Computed values

Formula & Space group & Functional & Remark & Energy of formation [eV per atom] \\
\hline
potassium cyanamide & C2/m & PET-MAD-S 1.6 (machine-learned potential) & - & -0.64 \\
CuSbS4 & C2/c & r²SCAN+D4 & - & -0.06 \\
Cs2Mg2PAs & P4mm & HSE06 & doubtful: it includes the strain energy of another functional's geometry & -0.73 \\
BaSrGaGe & Amm2 & MS-B86bl & - & -0.52 \\